Computed values

- LaZnPO(100) [#129], film thickness 10.0 Å: r²SCAN+rVV10 surface energy 1.19 J/m²
- CaMg2S3(010) [#71], film thickness 5.4 Å: LDA calculated minimum direct band gap 3.020 eV
- In3GaP2Sb2 [R3m], (11-20) surface, 6.5 Å film: HSE06 E_vac − E_CBM 4.35 eV
- TaW3Co6 [P1]: PET-OMat-S (machine-learned potential) mean atomic volume 12.8 Å³/atom
- In3GaSe3S [#6]: r²SCAN+D3(BJ) calculated electronic band gap 1.03 eV
- LaY4Al2, slab model of the (11-20) surface, thickness t ≈ 8 Å (ordered-cell indices), In substitution at the outermost Al sites: HSE06 electronic density of states near the Fermi level (within about 0.2 eV) 0.857 states/eV per atom
- bcc vanadium, Zr_V center, site fraction 1/32: r2SCAN lattice parameter a 3.005 Å, doped-site bond distance d_avg, averaged over the 8 nearest neighbours 2.713 Å, relative change in mean atomic volume 1.885 %
- KLuO2(11-20) [#166], film thickness 8.4 Å: r2SCAN ionization energy 3.61 eV
- BaCuBiSe3 [P21/m], (010) surface, 10.4 Å film: LDA (remark: doubtful: it includes the strain energy of another functional's geometry) surface energy 0.61 J/m²
- Zr5Ag [#123], Zr_Ag^{0} center, supercell of 24 atoms: r²SCAN+rVV10 electronic density of states near the Fermi level (within about 0.4 eV) 1.180 states/eV per atom
- silver gallium telluride (AgGaTe2) [#14], (010) slab, film thickness 4.1 Å: PBEsol surface energy 0.26 J/m²
- antimony trisulfide (Sb2S3), V_S^{0} center (site 2 of 3) in a sheet, supercell of 30 atoms: r2SCAN E_vac − E_CBM 3.85 eV
- Sn2GeSi [Pm], Al substituting for Sn (site 4 of 6), 1 in 12: r²SCAN+D3(BJ) electronic density of states near the Fermi level (within about 0.4 eV) 0.129 states/eV per atom
- Ti2Fe3Ge2 [#160], Os_Fe center (site 2 of 3), site fraction 1/12: r2SCAN (remark: doubtful) lattice parameter a 4.104 Å, c 19.68 Å, doped-site bond distance d_avg, averaged over the 11 nearest neighbours 2.654 Å, relative change in mean atomic volume 2.003 %
- Ta4W3Mo4(110) [#12], film thickness 4.4 Å: MACE-MPA-0 (machine-learned potential) surface energy 2.87 J/m²
- MnFe6PtNi2 [P4mm]: HSE06 electronic density of states near the Fermi level (within about 0.4 eV) 0.417 states/eV per atom, spin polarisation near the Fermi level -45.76 %, max. atomic spin moment m_s 3.962 Bohr magnetons